At the r²SCAN level, BaInGa₂Ge (space group Imm2) shows a density of states within about 0.2 eV of the Fermi level of 0.260 states/eV per atom, a Drude plasma energy (mean over directions) of 4.492 eV and a resistivity times mean free path, ρλ (mean over directions) of 22.95 10⁻¹⁶ Ω m².
According to rVV10, WZrTe4 (space group R3m) has a density of states within about 0.2 eV of the Fermi level of 0.311 states/eV per atom.
At the LDA level, TiTaSi₂ (space group Pmc2₁) shows a density of states within about 0.2 eV of the Fermi level of 0.534 states/eV per atom.
According to BEEF-vdW, YScZr (space group P3m1) has a density of states within about 0.2 eV of the Fermi level of 1.487 states/eV per atom, a mean Fermi velocity of 2.207 10⁵ m/s, a Drude plasma energy (mean over directions) of 3.085 eV, a Drude plasma energy (in the basal plane) of 3.443 eV, a Drude plasma energy (along c) of 2.202 eV and a resistivity times mean free path, ρλ (mean over directions) of 14.89 10⁻¹⁶ Ω m².